First-principles data

crystal & space group & system & method & computed min. direct gap [eV] & measured \\
\hline
spinel Si₃N₄ & - & +2.4% [001] uniaxial strain, lateral dimensions fixed & PBEsol & 3.080 & unstrained Si3N4 (γ, spinel, Fd-3m): band gap = 5.05 eV (direct) \\
ordered Hf₀.₅Zr₀.₅RhAs & No. 160 & - & GW (G0W0@r2SCAN) & 1.336 & - \\
BaWSe₄ & No. 141 & (001) biaxial strain, ε = -2% & HSE06 & 1.623 & - \\
MgSnO2 & I4mm & +0.5% biaxial strain in the (100) plane & HSE06+D3 & 3.115 & - \\